Ga7S10 [R32] | r2SCAN meta-GGA | elastic tensor component C11: 50.9 GPa | elastic tensor component C12: 10.6 GPa | elastic tensor component C13: 11.3 GPa | elastic tensor component C33: 80.6 GPa | elastic tensor component C44: 22.1 GPa | elastic tensor component C14: -2.7 GPa
WMo3Se2S6 [P3m1] | r2SCAN+rVV10 and r2SCAN | elastic tensor component C11: 226 GPa | elastic tensor component C12: 56.2 GPa | elastic tensor component C13: 10.7 GPa | elastic tensor component C33: 48.5 GPa | elastic tensor component C44: 15.5 GPa | elastic tensor component C14: 0.0 GPa
InNbTeO5(TeO3) [Pca21] | r2SCAN meta-GGA | elastic tensor component C44: 19.0 GPa | elastic tensor component C55: 36.3 GPa | elastic tensor component C66: 49.0 GPa
Al4SiC4 [P63mc] | r2SCAN meta-GGA | elastic tensor component C11: 382 GPa | elastic tensor component C12: 120 GPa | elastic tensor component C13: 53.7 GPa | elastic tensor component C33: 404 GPa | elastic tensor component C44: 121 GPa